Computed values

r2SCAN run on orthorhombic ZrHfN (Cmmm), substitutional B impurity at the N site (next to 4 Hf and 2 Zr), 1 in 8 finished: unit-cell edge length a = 7.549 angstrom, cell length b = 7.703 angstrom, c lattice constant = 3.310 angstrom, average bond length at the dopant site (6 nearest neighbors) = 2.335 angstrom, relative change in mean atomic volume = 1.823 %
r2SCAN run on monoclinic Cu2H (C2/m), neutral H vacancy, 36-atom cell finished: average outward displacement of the defect's nearest neighbors = -0.042 angstrom, maximum host-atom displacement = 0.049 angstrom